Simulation summary

When a neutral Si vacancy (site 1 of 3) in Si4GeSn3 in Amm2 (32-atom cell, from the pure elements) is calculated with GGA-PBEsol, the formation energy is 1.27 eV.
We ran HISS on a freestanding sheet of Ti<sub>2</sub>TeSe<sub>6</sub> and found that its computed largest energy gap near the Fermi level is 1.252 eV and its computed HOMO-LUMO gap is 1.252 eV.
When RuPN in Pmn2<sub>1</sub>, no. 31 is calculated with GGA-PBEsol, the formation energy per atom is -0.29 eV per atom.
We ran r2SCAN+D3(BJ)-ATM on an In dopant on a Si site (In<sub>Si</sub>) in CsKSiH<sub>6</sub> in F-43m, no. 216 (on 1 of 8 sublattice sites) and found that its total spin moment m<sub>s</sub> of the cell is 1 μ_B and its maximum spin magnetic moment on a single atom is 0.117 μ_B.
When a (110) slab of WIr<sub>3</sub>Co<sub>2</sub> (about 8 Å thick, orientation given in the ordered crystal's axes, with ruthenium in place of the outermost cobalt) is calculated with HSE, the computed VBM–CBM gap is 0.00 eV.
We ran r2SCAN+D3(BJ)-ATM on the CsKPdH<sub>4</sub>(100) surface in I-4m2, no. 119 (thickness t = 15.2 Å) and found that its electron affinity is 1.69 eV.
We ran r²SCAN on Cd<sub>2</sub>Ta<sub>2</sub>O<sub>7</sub> (cadmium pyrotantalate) in C2/m, no. 12 and found that its formation energy per atom is -2.44 eV per atom.
When O substituting for N (next to 5 Hf and 1 Ti) in Hf2TiN3 in P21/m (1 in 12) is calculated with r²SCAN, the N(E) within ~0.4 eV of E<sub>F</sub> is 0.352 states/eV per atom.
When a neutral interstitial O atom (O<sub>i</sub>) in Ti<sub>9</sub>VSi<sub>6</sub> in P312, no. 149 (32-atom cell, chemical potentials of the pure elements) is calculated with r²SCAN, the formation energy is -5.74 eV.
We ran r²SCAN on a neutral In-on-Al antisite (In<sub>Al</sub>) (next to 4 P) in In<sub>5</sub>Al<sub>2</sub>P<sub>4</sub>Sb<sub>3</sub> in Cm, no. 8 (supercell size: 42 atoms) and found that its computed HOMO-LUMO gap is 0.000 eV.
When Ta<sub>2</sub>NbMo<sub>3</sub> in P4/mmm, no. 123 is calculated with PET-OMat-S (machine-learned potential), the formation energy per atom is -0.15 eV per atom.
We ran r2SCAN+D3(BJ) on the (110) surface of Zr2ZnIn in P4/mmm (6.4 Å film) and found that its surface energy per unit area is 1.74 J/m^2.